{"formula": "epsilon-NTa", "sg": "P-62m", "case": "Zr substituting for Ta (3-fold site), substitution level 1/18", "xc": "PET-OMAD-S (machine-learned potential)", "energy of substitution [eV]": -0.62}
{"formula": "ordered ZnS0.5Se0.25Te0.25", "sg": "Pmm2", "case": "Cl substituting for S (site 1 of 2), 12.5% Cl doping, -3% biaxial strain in the (010) plane ({100} in the parent tetragonal cell)", "xc": "PBEsol", "calculated widest gap in the density of states around E_F [eV]": 0.694, "calculated HOMO-LUMO energy gap ΔE_HL [eV]": 0.000}
{"formula": "MnP-type MoAs", "sg": "Pnma", "case": "(001) surface, 12.8 Å film", "xc": "WC", "remark": "doubtful: it includes the strain energy of another functional's geometry", "surface energy [J m⁻²]": 2.02}
{"formula": "BrMg2P(11-20) surface", "sg": "R3m", "case": "12.7 Å thin film", "xc": "PBE0@PBE", "ionization energy [eV]": 5.97}
{"formula": "ordered Ga0.8Al0.2As", "sg": "Cm", "xc": "PBE", "unit-cell edge length a [Å]": 13.51, "lattice constant b [Å]": 4.079, "unit cell dimension c [Å]": 9.975, "density [g cm⁻³]": 4.726, "⟨d_NN⟩ [Å]": 2.491, "conventional-cell β [deg]": 119.6}
{"formula": "ordered CdS0.25Se0.25Te0.5(010) surface", "sg": "Cm", "case": "11.0 Å thin film", "xc": "PBEsol", "surface energy [J m⁻²]": 0.26}
{"formula": "ordered Hf0.25Zr0.75Se2", "sg": "C222", "xc": "LDA", "formation energy per atom [eV atom⁻¹]": -1.21}
{"formula": "CN2Nb2W(11-20) surface", "sg": "P3m1", "case": "7.4 Å thin film", "xc": "r2SCAN", "remark": "doubtful: it includes the strain energy of another functional's geometry", "surface energy [J m⁻²]": 3.32}